Relaxed structures from a DFT study of Sn on Si's site at the C core of the 90° Shockley partial in SiC (F-43m)

They can include metastable forms and reference structures, such as a clean host or a free molecule. Learned potentials proposed many of the starting structures, and made any amorphous part.

The defect in the dipole's cell (C288Si287Sn, charge -1, net moment 0.9 μB), relaxed in r2SCAN:
576
Lattice="15.0888 -15.1411 0.0158 16.9147 15.1411 -0.0209 0 0 12.3218" pbc="T T T"
Si 17.466 -12.284 0.011
C 12.059 -10.412 0.01
Si 13.842 -9.774 0.009
C 13.826 -7.88 0.006
Si 15.61 -7.251 0.005
C 15.645 -5.363 0.005
C 20.927 -5.381 0.006
Si 22.7 -4.786 0.023
Si 6.602 -4.689 0.009
Si 17.43 -4.732 0.003
C 22.752 -2.901 0.026
C 27.849 -2.918 0.007
C 6.526 -2.798 0.005
C 17.534 -2.845 0.001
Si 2.878 -2.195 0.011
Si 14.033 -2.197 0.002
C 2.621 -0.308 0.032
C 14.293 -0.314 0.003
Si 0.818 0.321 0.003
Si 6.055 0.363 0.016
C 16.275 2.211 -0.002
Si 18.073 2.842 -0.007
Si 23.482 2.75 0.046
Si 12.827 2.896 0
C 18.154 4.734 0
C 23.547 4.684 0.028
C 12.869 4.763 0.006
Si 14.632 5.375 0.003
Si 19.949 5.355 0.004
Si 25.343 5.378 -0.01
C 9.342 7.241 -0.003
C 14.639 7.254 0.006
C 19.968 7.255 0.002
Si 11.107 7.85 0.02
Si 16.404 7.885 0
Si 21.757 7.89 0.006
C 11.084 9.713 0.049
C 16.367 9.773 -0.005
C 21.733 9.793 -0.004
Si 12.83 10.353 0.006
Si 18.131 10.408 -0.008
C 18.035 12.297 -0.016
Si 10.917 0.497 0.138
Si 24.524 -2.323 0.172
C 25.058 -0.493 0.613
Si 8.818 0.504 1.166
C 26.609 -0.479 1.313
C 9.411 -2.729 1.448
C 13.061 -12.939 1.544
Si 14.823 -12.296 1.549
C 14.743 -10.406 1.548
C 20.035 -10.366 1.53
Si 16.51 -9.77 1.547
C 11.145 -7.856 1.546
C 16.493 -7.885 1.545
C 21.778 -7.881 1.538
Si 12.938 -7.237 1.548
Si 18.262 -7.249 1.544
C 18.29 -5.37 1.544
C 7.549 -5.287 1.547
C 12.971 -5.343 1.547
Si 20.062 -4.755 1.546
Si 9.369 -4.654 1.508
Si 14.774 -4.724 1.545
C 20.14 -2.875 1.54
C 14.879 -2.835 1.548
Si 16.692 -2.203 1.54
Si 11.34 -2.149 1.526
C 22.139 -0.401 1.491
C 16.931 -0.318 1.526
Si 18.75 0.31 1.498
Si 30.181 0.306 1.509
C 3.267 2.229 1.533
C 13.648 2.22 1.541
C 18.949 2.199 1.529
C 8.452 2.319 1.466
Sn 26.219 2.704 1.529
Si 15.425 2.848 1.541
Si 20.774 2.804 1.535
Si 4.988 2.905 1.516
Si 10.204 2.946 1.525
C 15.497 4.736 1.543
C 20.844 4.71 1.543
C 10.223 4.795 1.538
C 26.245 4.855 1.538
Si 6.7 5.403 1.507
Si 11.993 5.379 1.545
Si 17.276 5.367 1.541
C 17.293 7.259 1.541
C 22.668 7.256 1.549
Si 13.751 7.87 1.547
Si 19.073 7.891 1.54
C 13.717 9.747 1.549
C 19.044 9.788 1.536
Si 15.467 10.39 1.536
Si 20.824 10.432 1.535
C 15.377 12.274 1.524
Si 17.114 12.928 1.523
C 16.894 14.82 1.518
Si 11.147 -9.76 1.551
Si 23.548 -7.293 1.55
Si 7.543 -7.216 1.558
C 23.544 -5.445 1.56
Si 25.294 -4.837 1.626
C 3.827 -2.812 1.555
Si 21.91 -2.282 1.554
Si 26.969 -2.325 1.555
Si 5.613 -2.142 1.568
C 5.34 -0.255 1.613
C 11.759 -0.298 1.59
Si 3.486 0.344 1.563
Si 13.503 0.328 1.56
Si 22.651 5.331 1.567
C 11.991 7.242 1.557
C 25.267 -2.992 1.718
C 24.166 2.05 1.656
Si 23.869 0.199 1.867
C 9.095 -0.275 2.893
Si 8.604 -2.102 3.022
C 29.3 -0.35 3.017
Si 27.441 0.24 2.998
Si 21.318 0.264 3.026
Si 7.583 2.948 3.014
C 7.583 4.802 3.042
C 15.724 -12.927 3.089
Si 17.472 -12.285 3.092
C 12.055 -10.419 3.086
C 17.399 -10.402 3.087
Si 13.839 -9.778 3.087
Si 19.153 -9.759 3.081
C 8.435 -7.851 3.108
C 13.826 -7.884 3.085
C 19.133 -7.888 3.083
Si 15.609 -7.253 3.085
Si 20.896 -7.273 3.08
Si 10.239 -7.216 3.086
C 15.645 -5.366 3.084
C 20.902 -5.418 3.085
C 10.258 -5.294 3.072
Si 22.667 -4.848 3.093
Si 12.083 -4.699 3.087
Si 17.429 -4.733 3.083
Si 6.654 -4.631 3.094
C 22.672 -3.023 3.09
C 27.853 -2.906 3.103
C 12.165 -2.803 3.096
C 17.53 -2.849 3.081
C 6.647 -2.665 3.092
Si 2.871 -2.198 3.088
Si 14.025 -2.19 3.091
Si 19.317 -2.225 3.078
C 2.629 -0.307 3.087
C 14.297 -0.309 3.112
C 19.532 -0.337 3.059
Si 0.829 0.322 3.07
Si 10.87 0.348 3.091
Si 16.101 0.321 3.087
C 11.017 2.238 3.06
C 16.282 2.211 3.079
C 21.613 2.156 3.113
C 5.827 2.353 3.068
Si 18.079 2.84 3.076
Si 29.068 2.818 3.081
Si 12.793 2.853 3.076
C 12.849 4.734 3.084
C 18.159 4.735 3.079
C 23.544 4.684 3.128
Si 9.346 5.398 3.074
Si 14.622 5.361 3.082
Si 19.955 5.358 3.083
Si 25.345 5.373 3.099
C 14.632 7.243 3.085
C 9.341 7.252 3.083
C 19.978 7.266 3.08
Si 11.11 7.845 3.102
Si 16.399 7.88 3.081
Si 21.772 7.907 3.085
C 11.093 9.698 3.13
C 16.363 9.768 3.077
C 21.764 9.832 3.075
Si 12.829 10.355 3.094
Si 18.127 10.405 3.074
C 18.03 12.295 3.064
Si 14.474 12.907 3.058
Si 6.019 0.502 3.215
C 27.343 2.107 3.207
Si 23.467 2.753 3.205
Si 24.353 -2.354 3.272
C 23.837 -0.523 3.731
Si 8.111 0.511 4.25
C 22.296 -0.505 4.407
C 8.441 2.322 4.549
C 13.071 -12.939 4.635
Si 14.828 -12.299 4.634
C 14.741 -10.408 4.629
C 20.033 -10.363 4.63
Si 11.151 -9.779 4.628
Si 16.508 -9.771 4.627
C 11.14 -7.871 4.622
C 16.491 -7.886 4.626
C 21.779 -7.881 4.621
Si 18.259 -7.252 4.623
Si 23.548 -7.285 4.638
Si 7.54 -7.215 4.644
Si 12.936 -7.246 4.624
C 12.971 -5.352 4.622
C 18.286 -5.376 4.624
C 23.544 -5.432 4.646
C 7.548 -5.289 4.637
Si 20.058 -4.766 4.623
Si 9.366 -4.658 4.624
Si 14.774 -4.729 4.625
C 20.131 -2.894 4.622
C 3.81 -2.83 4.623
C 14.884 -2.842 4.624
C 9.403 -2.731 4.62
Si 21.9 -2.331 4.613
Si 26.959 -2.286 4.637
Si 16.694 -2.204 4.622
Si 5.578 -2.143 4.629
C 26.733 -0.404 4.558
C 16.934 -0.32 4.623
Si 3.424 0.336 4.646
Si 13.438 0.339 4.647
Si 18.731 0.314 4.607
Si 30.168 0.308 4.576
C 3.26 2.23 4.622
C 13.636 2.221 4.621
C 18.933 2.205 4.624
Si 15.422 2.845 4.619
Si 20.749 2.821 4.632
Si 4.984 2.911 4.619
Si 10.198 2.9 4.598
C 15.495 4.734 4.622
C 20.836 4.723 4.63
C 26.28 4.712 4.619
C 10.218 4.767 4.609
Si 22.644 5.344 4.65
Si 6.702 5.401 4.594
Si 11.987 5.368 4.626
Si 17.276 5.364 4.62
C 11.989 7.234 4.638
C 17.291 7.255 4.62
C 22.664 7.263 4.631
Si 13.751 7.864 4.627
Si 19.071 7.886 4.62
C 13.719 9.739 4.628
C 19.039 9.781 4.614
Si 15.466 10.392 4.617
Si 20.818 10.423 4.614
C 15.375 12.281 4.604
Si 17.116 12.929 4.603
C 16.899 14.822 4.586
Si 25.3 -4.832 4.685
C 25.276 -2.983 4.743
Si 11.297 -2.152 4.652
C 5.167 -0.281 4.681
C 11.576 -0.268 4.694
C 24.557 2.138 4.736
Si 26.352 2.801 4.668
Si 24.985 0.251 4.95
C 7.828 -0.281 5.96
Si 8.323 -2.135 6.094
C 19.63 -0.338 6.104
C 29.365 -0.342 6.126
Si 21.506 0.259 6.051
Si 27.567 0.257 6.085
C 21.684 2.159 6.139
C 5.879 2.258 6.144
Si 7.593 2.934 6.102
C 7.582 4.79 6.128
Si 9.348 5.386 6.148
C 18.035 12.298 6.146
Si 14.473 12.904 6.143
C 15.725 -12.927 6.174
Si 17.469 -12.283 6.174
C 12.057 -10.417 6.17
C 17.4 -10.397 6.168
Si 13.84 -9.778 6.169
Si 19.152 -9.74 6.163
C 8.442 -7.878 6.177
C 13.824 -7.884 6.167
C 19.139 -7.869 6.164
Si 15.608 -7.252 6.167
Si 20.907 -7.253 6.162
Si 10.241 -7.239 6.164
C 15.644 -5.365 6.166
C 20.927 -5.381 6.167
C 10.271 -5.327 6.151
Si 22.699 -4.787 6.184
Si 6.601 -4.688 6.174
Si 12.091 -4.714 6.162
Si 17.43 -4.732 6.164
C 22.751 -2.902 6.186
C 27.849 -2.925 6.17
C 6.526 -2.798 6.168
C 12.195 -2.824 6.161
C 17.535 -2.845 6.162
Si 2.879 -2.195 6.172
Si 14.032 -2.199 6.164
Si 19.332 -2.22 6.154
C 2.622 -0.308 6.194
C 14.292 -0.315 6.165
Si 0.82 0.322 6.166
Si 16.09 0.323 6.154
Si 6.055 0.363 6.177
C 16.273 2.212 6.161
C 27.272 2.153 6.185
C 11.072 2.344 6.153
Si 18.071 2.842 6.16
Si 23.539 2.756 6.225
Si 29.052 2.827 6.157
Si 12.826 2.896 6.161
C 18.153 4.735 6.163
C 23.549 4.683 6.189
C 12.869 4.763 6.166
Si 25.351 5.334 6.164
Si 14.632 5.375 6.164
Si 19.948 5.357 6.167
C 9.342 7.24 6.159
C 14.639 7.253 6.167
C 19.967 7.256 6.164
Si 11.107 7.848 6.181
Si 16.403 7.885 6.161
Si 21.756 7.89 6.168
C 11.084 9.711 6.21
C 16.367 9.773 6.157
C 21.732 9.793 6.157
Si 12.83 10.349 6.168
Si 18.131 10.408 6.154
Si 24.521 -2.328 6.334
Si 10.916 0.497 6.299
C 25.055 -0.504 6.768
Si 8.818 0.504 7.327
C 26.591 -0.501 7.476
C 9.41 -2.732 7.61
C 8.452 2.319 7.627
C 13.063 -12.938 7.705
Si 14.824 -12.295 7.71
C 14.743 -10.407 7.709
C 20.035 -10.366 7.691
Si 11.132 -9.804 7.711
Si 16.51 -9.769 7.708
C 11.13 -7.887 7.707
C 16.492 -7.884 7.706
C 21.778 -7.882 7.699
Si 12.93 -7.253 7.709
Si 23.548 -7.294 7.711
Si 7.544 -7.228 7.719
Si 18.262 -7.248 7.705
C 12.966 -5.353 7.708
C 18.291 -5.369 7.705
C 23.543 -5.447 7.72
C 7.55 -5.294 7.708
Si 20.065 -4.752 7.707
Si 9.368 -4.66 7.669
Si 14.771 -4.729 7.706
C 20.147 -2.869 7.701
C 3.828 -2.811 7.716
C 14.878 -2.838 7.709
Si 21.92 -2.272 7.715
Si 26.966 -2.336 7.716
Si 11.339 -2.151 7.687
Si 16.693 -2.204 7.701
Si 5.613 -2.14 7.729
C 22.169 -0.382 7.651
C 16.934 -0.318 7.688
Si 3.488 0.345 7.724
Si 13.502 0.327 7.721
Si 18.756 0.312 7.659
Si 30.179 0.31 7.671
C 3.272 2.23 7.693
C 13.646 2.219 7.702
C 18.957 2.201 7.69
Si 26.27 2.727 7.709
Si 15.423 2.848 7.702
Si 20.79 2.805 7.695
Si 4.991 2.906 7.677
Si 10.204 2.945 7.686
C 15.496 4.737 7.704
C 20.846 4.712 7.704
C 26.244 4.667 7.698
C 10.222 4.794 7.699
Si 22.653 5.33 7.728
Si 6.701 5.403 7.668
Si 11.993 5.378 7.706
Si 17.275 5.368 7.702
C 11.991 7.241 7.718
C 17.292 7.26 7.702
C 22.667 7.254 7.71
Si 13.751 7.869 7.708
Si 19.072 7.892 7.701
C 13.718 9.745 7.71
C 19.043 9.788 7.696
Si 15.466 10.392 7.697
Si 20.823 10.432 7.696
C 15.374 12.278 7.685
Si 17.113 12.929 7.684
C 16.893 14.821 7.679
Si 25.292 -4.841 7.787
C 5.341 -0.254 7.774
C 11.758 -0.299 7.751
C 24.382 2.107 7.817
C 25.263 -2.998 7.878
Si 23.917 0.231 8.03
C 9.095 -0.276 9.053
Si 27.401 0.258 9.117
C 15.732 -12.927 9.244
C 12.053 -10.424 9.249
C 17.401 -10.401 9.247
Si 13.838 -9.781 9.248
Si 19.154 -9.758 9.241
C 13.824 -7.888 9.247
C 19.134 -7.887 9.243
Si 15.608 -7.254 9.246
Si 20.896 -7.272 9.241
Si 10.237 -7.228 9.244
C 15.645 -5.367 9.245
C 20.903 -5.416 9.246
C 10.257 -5.302 9.231
Si 12.081 -4.703 9.247
Si 17.43 -4.733 9.244
C 17.533 -2.848 9.241
Si 2.871 -2.197 9.249
Si 19.321 -2.222 9.239
Si 8.603 -2.103 9.181
C 2.63 -0.307 9.247
C 19.543 -0.334 9.217
C 29.283 -0.339 9.17
Si 0.832 0.323 9.229
Si 16.101 0.321 9.246
Si 21.334 0.269 9.18
C 11.016 2.238 9.221
C 16.281 2.211 9.238
C 27.248 2.158 9.2
C 5.828 2.353 9.229
Si 18.079 2.841 9.232
Si 29.042 2.817 9.215
Si 7.583 2.948 9.175
Si 12.792 2.853 9.237
C 12.849 4.734 9.245
C 18.159 4.736 9.239
C 7.583 4.802 9.203
Si 25.351 5.331 9.246
Si 9.346 5.398 9.235
Si 14.621 5.361 9.244
Si 19.955 5.36 9.242
C 14.632 7.243 9.247
C 9.341 7.251 9.244
C 19.977 7.266 9.24
Si 16.399 7.88 9.242
Si 21.771 7.907 9.244
C 16.363 9.768 9.237
C 21.763 9.832 9.235
Si 18.127 10.406 9.234
C 18.03 12.295 9.224
Si 14.468 12.913 9.216
Si 17.476 -12.284 9.25
C 8.441 -7.88 9.256
Si 22.668 -4.846 9.253
Si 6.653 -4.631 9.252
C 22.674 -3.02 9.251
C 27.852 -2.911 9.261
C 12.164 -2.806 9.257
C 6.646 -2.665 9.251
Si 14.024 -2.191 9.251
C 14.297 -0.31 9.272
Si 10.869 0.347 9.252
C 21.654 2.158 9.257
Si 23.529 2.759 9.346
C 23.546 4.683 9.289
Si 11.11 7.845 9.264
C 11.093 9.697 9.291
Si 12.83 10.352 9.255
Si 24.354 -2.349 9.431
Si 6.019 0.502 9.376
C 23.842 -0.516 9.896
Si 8.111 0.511 10.411
C 22.299 -0.503 10.566
C 26.729 -0.403 10.695
Si 30.169 0.307 10.725
C 8.441 2.321 10.71
C 16.9 14.822 10.742
C 13.075 -12.94 10.765
Si 14.83 -12.298 10.779
C 14.742 -10.408 10.788
C 20.033 -10.363 10.791
Si 11.152 -9.779 10.79
Si 16.509 -9.771 10.787
C 11.14 -7.871 10.784
C 16.491 -7.886 10.786
C 21.779 -7.88 10.782
Si 18.26 -7.252 10.784
Si 23.548 -7.285 10.799
Si 7.54 -7.214 10.79
Si 12.936 -7.246 10.785
C 12.971 -5.352 10.783
C 18.287 -5.375 10.785
C 23.544 -5.431 10.806
C 7.547 -5.289 10.789
Si 20.059 -4.765 10.784
Si 25.3 -4.83 10.846
Si 9.365 -4.658 10.781
Si 14.775 -4.728 10.785
C 20.133 -2.892 10.783
C 3.81 -2.83 10.784
C 14.884 -2.842 10.785
C 9.403 -2.731 10.779
Si 21.903 -2.329 10.773
Si 26.958 -2.285 10.787
Si 11.297 -2.152 10.812
Si 16.694 -2.204 10.781
Si 5.578 -2.143 10.788
C 5.167 -0.281 10.842
C 16.935 -0.319 10.781
Si 3.424 0.336 10.806
Si 13.438 0.339 10.807
Si 18.732 0.315 10.762
C 3.261 2.23 10.782
C 13.636 2.221 10.781
C 18.936 2.206 10.773
Si 15.422 2.845 10.778
Si 20.753 2.82 10.773
Si 26.354 2.801 10.756
Si 4.984 2.911 10.781
Si 10.198 2.9 10.759
C 15.495 4.734 10.782
C 20.837 4.722 10.786
C 26.281 4.712 10.782
C 10.218 4.767 10.77
Si 22.644 5.344 10.807
Si 6.702 5.401 10.755
Si 11.987 5.368 10.788
Si 17.276 5.364 10.78
C 11.989 7.234 10.8
C 17.292 7.255 10.781
C 22.664 7.263 10.789
Si 13.75 7.864 10.789
Si 19.072 7.886 10.781
C 13.719 9.739 10.789
C 19.04 9.781 10.774
Si 15.466 10.392 10.776
Si 20.818 10.423 10.774
C 15.375 12.281 10.76
Si 17.116 12.929 10.761
C 25.276 -2.981 10.903
C 11.576 -0.268 10.855
C 24.56 2.141 10.909
Si 24.988 0.255 11.116
C 7.828 -0.281 12.121
Si 27.595 0.233 12.207
Si 21.492 0.255 12.208
C 27.375 2.104 12.169
C 15.718 -12.927 12.33
C 17.399 -10.397 12.329
Si 19.151 -9.741 12.323
C 19.139 -7.869 12.324
C 8.435 -7.849 12.325
Si 20.907 -7.253 12.323
Si 10.242 -7.226 12.322
C 10.273 -5.319 12.31
Si 12.093 -4.709 12.323
C 12.196 -2.821 12.322
Si 19.328 -2.222 12.314
Si 8.324 -2.135 12.254
C 29.381 -0.354 12.28
C 19.622 -0.34 12.263
Si 16.09 0.323 12.313
C 21.65 2.156 12.285
C 5.878 2.258 12.305
C 11.073 2.344 12.314
Si 29.086 2.828 12.288
Si 7.592 2.934 12.263
C 7.582 4.79 12.289
Si 9.348 5.386 12.309
Si 14.479 12.898 12.302
